formula; symmetry; case; method; result
Ni6NbTa; Cmmm; -; r2SCAN; "density ρ 10.79 g/cc; mean nearest-neighbour (NN) spacing 2.547 Å; lattice constant a 5.097 Å; lattice parameter b 7.419 Å; length of lattice vector c 5.096 Å; average distance between Ta and its 12 nearest neighbours 2.573 Å"
RhNi3Si8; Pm-3m; -; r2SCAN; "density ρ 5.189 g/cc; mean nearest-neighbour (NN) spacing 2.345 Å; lattice constant a 5.442 Å; average distance between Ni and its 8 nearest neighbours 2.339 Å; average distance between Rh and its 8 nearest neighbours 2.410 Å"
AlAuHf; F-43m; under biaxial strain of -0.5% in the (001) plane; r2SCAN; "density ρ 11.07 g/cc; mean nearest-neighbour (NN) spacing 2.696 Å; smallest first-neighbour distance of aluminum 2.696 Å; maximum first-shell bond length around aluminum 2.696 Å; (001) out-of-plane strain 0.498 %"
Y2ScPt6Pd3; C2/m; -; r2SCAN; "density ρ 14.18 g/cc; mean nearest-neighbour (NN) spacing 2.821 Å; lattice constant a 10.00 Å; lattice parameter b 5.708 Å; length of lattice vector c 7.023 Å; β (conventional cell) 90.94 degrees"
AlGa3N4; I-42m; -; r2SCAN; "density ρ 5.449 g/cc; mean nearest-neighbour (NN) spacing 1.911 Å; lattice constant a 4.466 Å; length of lattice vector c 8.928 Å; average nearest-neighbor distance at the 4-coordinate Al site 1.888 Å"
AlTiNb2C2; P63mc; -; r2SCAN; "density ρ 5.937 g/cc; mean nearest-neighbour (NN) spacing 2.268 Å; lattice constant a 3.125 Å; length of lattice vector c 18.83 Å; average nearest-neighbor distance at the 3-coordinate Ti site 2.105 Å"
Ti3S2Se4; P-3m1; -; r2SCAN+D3(BJ); "density ρ 4.634 g/cc; mean nearest-neighbour (NN) spacing 2.502 Å; lattice constant a 3.486 Å; length of lattice vector c 17.82 Å; average nearest-neighbor distance at the 6-coordinate Ti site 2.502 Å"
ZnHg3Te4; Pm; -; r2SCAN; "density ρ 7.258 g/cc; mean nearest-neighbour (NN) spacing 2.750 Å; lattice constant a 7.500 Å; lattice parameter b 4.546 Å; length of lattice vector c 7.902 Å; β (conventional cell) 90.02 degrees"